Calculated properties

Within optB88-vdW//rev-vdW-DF2, the reaction SiH4* → SiH3* + H* on Si-terminated NbSi2(10-12) precovered with 6.5 Br per nm² (1.53 nm² cell) (remark: not checked against measurements; the surface itself rearranges) is found to have an energy change of the surface reaction, each species adsorbed on its own of 0.02 eV.
Within LAK on r²SCAN geometries, a Zn atom (bonded to 4 O; 3.51 Å from the defect) at an O vacancy (charge +2; the missing O was bonded to 4 Zn; nearest metals Zn at 2.1 Å, Zn at 2.6 Å, Zn at 2.7 Å, Zn at 2.8 Å and Zn at 3.4 Å) in a-GaZnO (Ga:Zn = 1:5) (remark: such values missed their lab check; a learned potential made the glass) is found to have a C_Q(⁶⁷Zn) of 12.4 MHz.